Calculated properties

methylated amorphous SiO2 (a model of SiOCH), with 2.8 Si-CH3 and 1.4 OH per nm², reaction [C4H12NSi]* + RuCpEt(CO)2 → [C4H12NSi]Ru(C5H5)Et(CO)* + CO (RuCpEt(CO)2 = dicarbonyl(cyclopentadienyl)(ethyl)ruthenium) at a full inhibitor layer of bis(dimethylamino)dimethylsilane (bound by SiMe2(NMe2)2 + H* → SiC4H12N* + C2H7N; 0.7 per nm²), 1.45 nm² cell by optB88-vdW//r2SCAN+rVV10 (remark: not checked against measurements; from a constrained structure, not a true saddle; one patch of a glass that a learned potential made; the slab may have a lower form) => transition-state energy relative to the separated reactants 1.66 eV, activation barrier relative to the adsorbed state 2.54 eV